1. HfO2(-111) (monoclinic, hydroxylated, 2.3 terminal OH nm⁻² + 2.3 bridging OH nm⁻²), surface Hf atom (bonded to 6 O, and to O of the adsorbate; 1.5 Å below the adsorbate-free surface's top heavy atom) beside the adsorbed product of the step O-H* + Hf(MeCp)2Me(OMe) → O-Hf(MeCp)2(OMe)* + CH4, coverage 0.76 per nm²: PBEsol ΔSCF on r2SCAN+rVV10 geometries (remark: its lab check passed, but had no case like this; the product may have lower forms; less sure for a transition metal in a compound) hafnium 4f7/2 core-electron binding energy shift (ΔCEBE) from the same level in the substrate 0.16 eV